Simulation summary

- SrLa$_2$AlO (space group P4/mmm), neutral vacant O site, 30-atom supercell, elemental reference states: DFT (PBEsol) formation enthalpy 7.1 eV
- IrO2 (space group P42/mnm), Ca substituting for Ir, 1 in 8: DFT (PBEsol) density of states within about 0.4 eV of the Fermi energy 0.527 states/eV per atom
- CsAgF$_3$ (space group Cmmm), neutral vacant Cs site, supercell of 30 atoms: BLYP density of states within about 0.4 eV of the Fermi energy 0.286 states/eV per atom
- Cd$_2$Zn$_4$S$_5$Se (space group R3m), In substituting for Zn (site 1 of 4), substituted fraction x = 1/16: r2SCAN meta-GGA a-axis length 3.961 Å, lattice parameter c 59.11 Å, doped-site bond distance d$_{avg}$, averaged over the 4 nearest neighbours 2.571 Å, ΔV/V (per-atom volumes) 1.890 %
- CoTeI (space group Pmmn), sheet, 3 layers: HSE06 hybrid DFT calculated E$_{gap}$ 0.0 eV
- Ta$_4$Ru$_3$Al (space group P4/mmm), (1 1 0) surface plane, film thickness 10.6 Å: r2SCAN+D3(BJ)-ATM density of states within about 0.2 eV of the Fermi energy 0.518 states/eV per atom
- BiSb$_3$Se$_4$Te$_2$ (space group Cm), sheet, 1-layer slab: DFT-LDA calculated E$_{gap}$ 0.8 eV
- ordered Zr$_2$FePtSb$_{0.5}$As$_{1.5}$ (space group C2): MACE-MPA-0 (machine-learned potential) enthalpy of formation -0.7 eV/atom
- Y$_{10}$CdAg (space group I4/mmm): DFT (PBEsol) cell volume per atom 29 Å3/atom
- tricopper silicide (space group P6$_3$/mmc), (0001) surface plane, film thickness 8.1 Å: r2SCAN meta-GGA surface energy 1.2 J m-2
- ZnCdHgO$_3$ (space group C2/m): BEEF-vdW cell volume per atom 14 Å3/atom
- Cs$_2$AlHF$_4$ (space group P4/mmm): r2SCAN meta-GGA (remark: doubtful) hole eff. mass (directional harmonic avg.) 4.461 m₀
- Ba, (0001) film, about 14 Å thick, with Eu for the outermost Ba: LDA+U electron work function 2.6 eV
- Ba$_4$P$_2$S (space group I4$_1$/amd), neutral vacant Ba site, supercell of 28 atoms: MVS (remark: doubtful: differences from other cells or methods may come from unequal k-meshes, smearings or other settings) largest atomic spin magnetic moment 0.297 μB
- Zr6PtPd (space group Pm-3), neutral Zr-on-Pd antisite, 32-atom cell, from the pure elements: BEEF-vdW (remark: doubtful: it includes the strain energy of another functional's geometry) formation enthalpy 1.9 eV
- SnSe (space group P21/m), sheet, 4 layers: HISS (remark: doubtful: the cells may differ in a second way, such as a distortion that only some of them made, so their differences needn't come from the stated change) m$_e$* 0.15 m₀